Al2SiO5 glass, one H2O molecule by rev-vdW-DF2 on r2SCAN+rVV10 geometries (remark: not checked against measurements; a learned potential made the glass; for the intact gas, which may also react with the glass; in some cells a lower path may be missing, or one of the path's saddles is unconfirmed, so the barrier may be too low) → 5-cell median of the bottleneck energy on the easiest permeation path through the glass, relative to the permeant in vacuum 0.97 eV, overall diffusion barrier along the optimal minimum-energy path (MEP) through the glass, referenced to the lowest-energy site (5-cell median) 2.07 eV
amorphous In-Ga oxide (In:Ga = 1:1), O atom (bonded to 3 Ga at 1.81 to 2.04 Å), defect-free, quenched sample 3 by r2SCAN meta-GGA (remark: such values missed their lab check; a learned potential made the glass) → electric quadrupole coupling constant C_Q of the O-17 nucleus 5.70 MHz, η_Q 0.69
the reaction Ru(CH3C(O)CHC(CH2)O)(acac)2* → Ru(acac)2* + CH3C(O)CHC(CH2)O* on Ru(0001) precovered with 15.7 Si per nm², 1.59 nm² cell, acac: acetylacetonate by optB88-vdW//rev-vdW-DF2 (remark: the same calculation in rev-vdW-DF2 missed its lab check on clean surfaces' barriers; the search may have missed a lower arrangement of the layer) → forward activation barrier from the adsorbed reactant 0.41 eV, reverse reaction barrier with respect to separately adsorbed products 2.57 eV
4H-polytype SiC(11-20) otherwise covered by H, reaction PH2* → PH* + H* (decomposition of an adsorbed fragment; the group's H moves to a surface C atom that is bonded to its site) at two bonded surface atoms (Si-PH2 and bare C), in-plane supercell area 1.07 nm² by ωB97M-V//r2SCAN+rVV10 (remark: not checked against measurements) → reaction energy (negative = exothermic) -0.93 eV
a-In–Ga–Zn–O with cation ratio In:Ga:Zn = 3:1:2, O atom (bonded to 3 In; 2.75 Å from the defect) at interstitial H (charge -1; as H on metal; nearest metals In at 1.8 Å, Zn at 1.8 Å, In at 2.8 Å, Zn at 2.8 Å and Zn at 3.0 Å) by HSE06 on r2SCAN geometries (remark: such values missed their lab check; a learned potential made the glass; usually not the lowest form at this charge; includes a lasting rearrangement of the glass) → electric quadrupole coupling constant C_Q of the O-17 nucleus 5.24 MHz
otherwise H-covered Si(001)-2×1 at ε∥ = +3.0%, reaction Cl* + H* → HCl(g) (recombinative desorption) at the two atoms of one dimer (Si-Cl and Si-H), in-plane supercell area 2.51 nm² by HSE06-D3(BJ)//r2SCAN+rVV10 with a ωB97M-V cluster correction (remark: not checked against measurements) → E_rxn to fully separated products 3.09 eV, ΔE_rxn (adsorbed products, before desorption) 2.87 eV, desorption energy of the gaseous product 0.22 eV
atomic Cl adsorbed on fluorinated wurtzite ZnO(10-10), with 11.9 F per nm², coverage of 0.75 × 10¹⁴ cm⁻² by RPBE-D3//r2SCAN+rVV10 (remark: not checked against measurements; the gap nearly closes, so it's sensitive to the cell and method; the surface is metastable, as it has a lower form; a bond of the surface opens) → adsorption energy, defined as E(adsorbate/surface) − E(surface) − E(free adsorbate) -0.99 eV, adsorption energy relative to ½ Cl2 0.31 eV
Ga2O3 in the amorphous phase, O atom (bonded to 3 Ga; 3.91 Å from the defect) at interstitial H (charge +1; as a hydroxyl; nearest metals Ga at 2.4 Å, Ga at 2.5 Å, Ga at 2.6 Å, Ga at 2.7 Å and Ga at 3.2 Å) by r2SCAN meta-GGA (remark: not checked against measurements; a learned potential made the glass; without the cell's charged background, about 0.2 eV higher per unit of positive charge; with the core hole its sign may differ) → initial-state O 1s core-level binding energy shift relative to the O average in the defect-free film -0.46 eV, initial-state O 1s core-level binding energy shift relative to the same atom in the defect-free structure -0.03 eV
gaseous InFCl2⁻, doublet, anion of: dichlorofluoroindium by ωB97X-D3(BJ) → zero point energy (ZPE) 0.087 eV
hydrogenated amorphous carbon (a-C:H, 36 at.% H, C96H54 cell), one CO molecule by r2SCAN on r2SCAN+rVV10 geometries (remark: not checked against measurements; the glass is a bond-switching model; for the intact gas, which may also react with the glass; in some cells a lower path may be missing) → 5-cell median of the bottleneck energy on the easiest permeation path through the glass, relative to the permeant in vacuum 1.94 eV, overall diffusion barrier along the optimal minimum-energy path (MEP) through the glass, referenced to the lowest-energy site (5-cell median) 1.58 eV
substrate-free ZrO2 film with a thickness of 6 cation layers, cut parallel to the (001) plane of the polar Pca21 crystal, polar c axis, 27 Å² surface cell with 4 H2O adsorbed per face and 1 H⁺ moved from the P+ face to the P− face by LDA on r2SCAN+rVV10 geometries (remark: not checked against measurements) → surface energy per unit area (mean of both faces, relative to the crystal and free H2O at 0 K) -1.76 J m-2, energy above the monoclinic bulk (space group P21/c), with H2O referenced to the free molecule at 0 K -447.8 meV per cation, total energy of the corresponding bulk phase relative to the bulk m-phase (P21/c) 40.1 meV per cation
arsenic-doped 2H-MoTe2 (P63/mmc) at a doping level of 5.4×10²⁰ atoms/cm³ (2.08% Te-site substitution), layered crystal in bulk form, neutral dopant superlattice, r2SCAN+rVV10 cell parameters of the undoped host, SOC excluded by LAK on r2SCAN+rVV10 geometries (remark: not checked against measurements) → Fermi level penetration into the valence band (rigid bands of the pure host, same hole density) 0.121 eV, D(E_F) for rigid bands of the pure host at matched hole density 8.2e+21 per eV per cm³
gaseous NiCl2(NH2Me) by PBE0-D3(BJ) → dipole moment of the molecule, μ 5.42 D, energy of the highest occupied molecular orbital -7.77 eV, calculated HOMO–LUMO gap 4.56 eV, ZPE 184.3 kJ mol⁻¹, standard molar entropy at 298 K 392 J/(mol K), wavenumber of the strongest IR-active mode in the harmonic approximation 448 cm-1
isolated neutral Ni–La diatomic system, lowest electronic state identified by scalar-relativistic r2SCAN → ε_HOMO(R = 0.3 Å) -3.14 eV, ε_HOMO(R = 0.35 Å) -3.23 eV, ε_HOMO(R = 0.4 Å) -2.49 eV, ε_HOMO(R = 0.45 Å) -3.28 eV, ε_HOMO(R = 0.5 Å) -3.52 eV, ε_HOMO(R = 0.6 Å) -1.83 eV
a-InGaZnO4 model prepared by cooling at 3 K/ps, O atom (bonded to 2 In, 1 Ga and 1 Zn; to 1 In, 1 Ga and 1 Zn without the defect; 2.89 Å from the defect) at an O vacancy holding two H (charge 0; as two H on metals; the missing O was bonded to 1 In, 1 Ga and 1 Zn; nearest metals Zn at 2.1 Å, In at 2.1 Å, Zn at 2.7 Å, Ga at 3.0 Å and Ga at 3.1 Å) by HSE06 on r2SCAN geometries (remark: such values missed their lab check; a learned potential made the glass) → electric quadrupole coupling constant C_Q of the O-17 nucleus -2.40 MHz
N on O's site in amorphous Ga-Zn oxide (Ga:Zn = 1:5), at an O site originally bonded to Zn at 1.93 Å, Zn at 1.95 Å, Zn at 1.95 Å, Zn at 2.02 Å by HSE06 hybrid DFT (remark: a learned potential made the glass; not checked against measurements, and a related check on crystals missed; a single hole may be bound too weakly; one site in one model) → correlation energy U including structural relaxation 0.34 eV
Zr2NiAs2 in P63/mmc, r2SCAN structure by r2SCAN meta-GGA → average Fermi velocity 4.99 ×10⁵ m/s
Sc in place of Al paired with O in place of N at the 180° domain wall on (10-10) in wurtzite AlN, the zigzag inversion boundary IDB*, charge +1, defect at (0.333, 0.667, 0) and (-0.333, 0.333, 0) of the non-polar parent's cell, one defect per 185 Å² of wall, wall moving held flat by HSE06 on r2SCAN+rVV10 geometries (remark: not checked against measurements; the path didn't fully converge; uncorrected for its images' field, which can attract the wall) → overall migration barrier of the domain wall past the defect in the easier direction 6.177 eV, overall activation energy for the domain wall to cross the defect, harder direction 6.183 eV
the aqueous cleavage of the Si-Cl bond of Si(OSiH3)2(OH)-Cl (a cluster model of SiO2 with leftover Cl) by HF, 3 further explicit waters, etchant at 1 mol/L, associative path by ωB97M-V/SMD//B3LYP-D4 (remark: this method missed its lab check) → electronic energy ΔE of the prereaction complex referenced to the free reactants -35.7 kJ mol⁻¹, electronic energy of TS1 (Si–F bond formation and 2 H transfers) relative to the separated reactants -17.5 kJ mol⁻¹, electronic energy of the intermediate adduct with respect to the isolated reactants -47.4 kJ mol⁻¹, E_el(TS2, Si–Cl cleavage) − E_el(separated reactants) -49.4 kJ mol⁻¹, relative electronic energy of the product complex (separated reactants set to zero) -91.0 kJ mol⁻¹
parallel bilayer of MoSe2 with its upper layer shifted 1/6 of the cell's long diagonal from AbA AbA stacking, under a vertical pressure of 4 GPa, sites lettered from the bottom, anions in capitals, AbA BcB is at 1/3 by r2SCAN+rVV10 (remark: not checked against measurements) → energy (enthalpy) difference with respect to the AbA BcB configuration 123.34 meV per unit cell, van der Waals gap (distance between facing atomic planes) 3.214 Å, dipole potential step (upper vacuum relative to lower vacuum) -18.7 mV
bare tungsten(110), reaction [C2H3O2]* + Hf(NEtMe)4 → NEtMe* + [C2H3O2]Hf(NEtMe)3* (Hf(NEtMe)4 = tetrakis(ethylmethylamido)hafnium) at a full inhibitor layer of acetic acid (bound by AcOH → C2H3O2* + ½ H2; 7.4 per nm²), 1.48 nm² slab cell, gas phase at 10 Pa by transition-state theory on rev-vdW-DF2//r2SCAN+rVV10 (remark: not checked against measurements; a surface atom is drawn up, over an unknown barrier; from a constrained structure, not a true saddle; with estimated vibrations) → lg(k/s⁻¹) for the reaction starting from the adsorbed state, 250 °C -69.0
reaction RuHF3(g) → RuF3(g) + H(g) by ωB97M-V//ωB97X-D3(BJ) (remark: not checked against measurements; a ground state's spin is unsure) → bond dissociation energy (BDE) at 0 K 2.31 eV
CH3C(CH2)(CH3)NH2/Mo(110) by rev-vdW-DF2 → adsorbate net charge from Bader charge analysis -0.44 e, work-function difference between the surface with and without the adsorbate, one adsorbate per 1.12 nm² -0.94 eV, maximum harmonic vibrational wavenumber of the adsorbate 3371 cm-1
dimerized Si0.5Ge0.5(100)-2×1 with one H adsorbed at each end of every dimer, reaction Si-H* + SiH2Cl2 → Si-SiH2Cl* + HCl (ligand exchange on a hydrogen-ended surface), in-plane supercell area 1.22 nm² by transition-state theory on ωB97M-V//r2SCAN+rVV10 with a CCSD(T) cluster correction (remark: not checked against measurements; one random arrangement of the alloy) → log₁₀ of the first-order rate constant for reaction from the adsorbed state, in s⁻¹, at 300 °C -5.4, log₁₀ of the first-order rate constant for reaction from the adsorbed state, in s⁻¹, at 400 °C -2.7
SrNi2Ge in P63/mmc by DFT (PBEsol) (remark: not checked against measurements) → electron-phonon mass enhancement parameter λ 0.296, transport e-ph coupling strength in the a direction, λ_tr,a 0.292, transport electron-phonon coupling strength λ_tr for current along c 0.275, logarithmic mean phonon energy, ω_log 14.1 meV
non-crystalline In-Zn oxide of metal composition In:Zn = 1:2, O atom (bonded to 4 Zn; 2.87 Å from the defect) at interstitial H (charge -1; as a hydroxyl; nearest metals Zn at 2.5 Å, Zn at 2.5 Å, Zn at 2.6 Å, Zn at 2.6 Å and In at 2.7 Å) by r2SCAN meta-GGA (remark: such values missed their lab check; a learned potential made the glass; it may ionize in a larger cell; metals trap two of the electrons, and in HSE06 such forms are almost never as stable as charge +1) → electric quadrupole coupling constant C_Q of the O-17 nucleus -1.77 MHz, η_Q 0.28
unmodified anatase TiO2(101), reaction Ti(hfac)4* + 4 H* (on O) → Ti vacancy holding 4 H + Ti(hfac)4(g) at a top Ti atom (originally bonded to 5 O), 1.55 nm² slab cell by rev-vdW-DF2//r2SCAN+rVV10 (remark: not checked against measurements; a state may be metastable; crowded by its periodic images) → etch product desorption energy 1.16 eV
Rh(C2H4)2* fragmentation step giving Rh(C2H4)* + C2H4* on an Rh(111) slab by r2SCAN+rVV10//rev-vdW-DF2 (remark: the same calculation in rev-vdW-DF2 missed its lab check; the slab's lower magnetic state isn't used) → forward activation barrier from the adsorbed reactant 0.11 eV
sublimation Zn2(C6H14NO)2(Et)2(s) → Zn2(C6H14NO)2(Et)2(g) (C6H14NO has SMILES CC([O-])CCN(C)C), 2 formula units per primitive cell of the P-1 molecular crystal by rev-vdW-DF2 (remark: this method missed its lab check on differences between like compounds; the volume may be wrong, to judge by measurements; this functional's sublimation energies depend on the pseudopotentials) → static sublimation energy without vibrational contributions 138.4 kJ mol⁻¹, ΔH_sub(298 K) 134.6 kJ mol⁻¹, cohesive energy of the crystal relative to unrelaxed molecules 143.1 kJ mol⁻¹, molecular relaxation energy (gas-phase minimum minus isolated molecule at its crystal geometry) -4.7 kJ mol⁻¹
the aqueous cleavage of the Si-O bond of Si(OH)3-OSi(OH)3 (a cluster model of SiO2) by water (helped by H2SO4), 3 further explicit waters, etchant at 1 mol/L, its parts already together, associative path by ωB97M-V/SMD//B3LYP-D4 (remark: this method missed its lab check; in ωB97M-V/SMD it lies below a neighboring minimum, so is no barrier from that side) → Gibbs energy of activation Δ‡G for TS1 measured from the isolated reactants (formation of the Si-O bond, 25 °C) 54.0 kJ mol⁻¹
substitutional Sn on an Ga site near the amorphous Al2O3/amorphous InGa3Zn2O8 interface, at a depth of 0.7 Å in amorphous InGa3Zn2O8 from interface 1 by HISS (remark: one site in one model; one charge is only metastable; the glass itself may hold the carrier; the same calculation in HSE06 missed its lab check) → +1/0 trap level above the valence band edge of amorphous InGa3Zn2O8 4.04 eV
the gas-phase reaction GaH2(OiPr) → GaH3 + Me2CO by r2SCAN-D4//PBE0-D3(BJ) (remark: not checked against measurements; the saddle lies below the separated products) → Δ‡H at 298 K (one step) 93.6 kJ mol⁻¹